Simulation summary

With SevenNet-0 (machine-learned potential), we obtain for the (11-20) surface plane of A-type scandium oxide (10.1 Å thick film) a specific surface energy of 1.45 J m⁻².
With PET-OMAD-S (machine-learned potential), we obtain for Sc4AlN5 in I4/m a ΔH_f of -1.88 eV atom⁻¹.
With DFT-PBE, we obtain for a (001) film of Ag (about 8 Å thick) a DOS within ~0.2 eV of E_F of 0.284 states/eV per atom.
Calculations on a substitutional Nb impurity at the W site (site 2 of 2) in WMoSi4 in P2 (substituted fraction x = 1/6) with DFT-PBEsol yield a cell length a of 4.599 Å, a lattice parameter b of 6.562 Å, a unit cell dimension c of 7.968 Å, a doped-site bond distance d_avg, averaged over the 10 nearest neighbours of 2.628 Å and a volume change per atom of 0.570 %.
Calculations on the (11-20) surface plane of Sc2OSSe in P63mc (3.6 Å thick film) with DFT-PBEsol yield a mean nearest-neighbor separation of 2.227 Å, a z_max − z_min of the slab's atomic positions of 3.005 Å and a shortest nearest-neighbor distance of 1.868 Å.
Calculations on a sheet of HfNbS4 with DFT-PBE yield a WF of 6.05 eV.
Calculations on a freestanding sheet of germanium telluride in Ibam (thickness 1 layer) with PET-OMat-S (machine-learned potential) (remark: doubtful: it includes the strain energy of another functional's geometry) yield a ΔH_f of -0.01 eV atom⁻¹.
With DFT-PBEsol, we obtain for the (10-10) surface of w-BN in P63mc (8.8 Å film) an electron affinity χ of 2.70 eV. Experimentally, BN (cubic, F-43m) has an electron affinity of -0.3 eV.
Calculations on a neutral Mg vacancy (site 3 of 4) in Mg7La in P4/mmm ((001) biaxial strain ε = +2%, 64-atom cell, La-rich limit) with DFT-PBE (remark: doubtful: it includes the strain energy of another functional's geometry) yield an E_f of 0.18 eV.
Calculations on HfZr2TiTe8 in P2/m with optB88-vdW (remark: doubtful: the average over energy may be far from the value at the Fermi level itself, and can even change the other way) yield a DOS within ~0.4 eV of E_F of 0.340 states/eV per atom.
Calculations on a substitutional I impurity at the Se site in WMo3Se2Te6 in P-6m2 (substituted fraction x = 1/6) with rev-vdW-DF2 (remark: doubtful: the moment doesn't fit the electron count, so bands are partly filled on this k-mesh) yield a cell spin magnetic moment of 0.619 Bohr magnetons and a highest spin magnetic moment among all atomic sites of 0.135 Bohr magnetons.
With rVV10, we obtain for a neutral Cr vacancy (site 1 of 2) in GeCr2SiTe6 in R3 (pure-element reservoirs, 30-atom supercell) an E_f of 1.80 eV.